* gaseous AlCl2(OMe), name: dichloro(methoxo)aluminium: ωB97X-D3(BJ) Hirshfeld atomic charge of Al 0.61 e, least positive Hirshfeld charge at a single Cl center -0.20 e, most positive chlorine Hirshfeld atomic charge -0.19 e, q_Hirshfeld(OMe) -0.23 e
* gaseous AlH(OH2), name: aquahydridoaluminium: ωB97X-D3(BJ) (remark: a structure keeps a stray imaginary mode) Hirshfeld atomic charge of Al 0.02 e, Hirshfeld (stockholder) charge of the terminal H directly attached to the central Al -0.24 e, Hirshfeld charge on the aqua ligand 0.22 e
* gaseous AlH2I, name: dihydridoiodoaluminium: ωB97X-D3(BJ) Hirshfeld atomic charge of Al 0.46 e, Hirshfeld charge q(H) per atom -0.15 e, Hirshfeld atomic charge of I -0.16 e
* gaseous AlCl2(NEtMe), name: dichloro(ethylmethylamido)aluminium: ωB97X-D3(BJ) Hirshfeld atomic charge of Al 0.55 e, Hirshfeld charge q(Cl) per atom -0.20 e, Hirshfeld charge of the ethylmethylamido group -0.14 e
* gaseous Al(OAc)2, name: bis(acetato)aluminium: ωB97X-D3(BJ) Hirshfeld atomic charge of Al 0.36 e, Hirshfeld charge on each acetato ligand -0.18 e, net Hirshfeld spin population at the Al site 0.81, Hirshfeld spin population on each acetato ligand 0.09
* gaseous AlI⁺, doublet, cation of: aluminium monoiodide: ωB97X-D3(BJ) Hirshfeld atomic charge of Al 0.81 e, Hirshfeld atomic charge of I 0.19 e, net Hirshfeld spin population at the Al site 0.74, net Hirshfeld spin population at the I site 0.26
* gaseous AlHF⁺, singlet, cation of: fluorohydridoaluminium: ωB97X-D3(BJ) Hirshfeld atomic charge of Al 1.21 e, Hirshfeld atomic charge of H 0.00 e, Hirshfeld atomic charge of F -0.21 e
* gaseous AlCl3(thf)⁺, doublet, cation of: trichloro(tetrahydrofuran)aluminium: ωB97X-D3(BJ) Hirshfeld atomic charge of Al 0.51 e, least positive Hirshfeld charge at a single Cl center -0.13 e, most positive chlorine Hirshfeld atomic charge 0.07 e, Hirshfeld charge on the tetrahydrofuran ligand 0.49 e, net Hirshfeld spin population at the Al site 0.01, lowest Hirshfeld spin population on a single Cl atom 0.00